Simulation summary

When an O atom (bonded to 3 In and 1 Zn; 3.38 Å from the defect) at an O vacancy holding two H (charge +2; as one H on metal and a hydroxyl; the missing O was bonded to 1 In, 1 Ga and 2 Zn; nearest metals Ga at 1.8 Å, Zn at 2.1 Å, In at 2.5 Å, Zn at 2.9 Å and Zn at 3.5 Å) in amorphous In-Ga-Zn oxide (In:Ga:Zn = 4:2:3) is calculated with LAK on r2SCAN geometries (remark: such values missed their lab check; a learned potential made the glass), the quadrupole coupling C_Q of ¹⁷O is 2.26 MHz.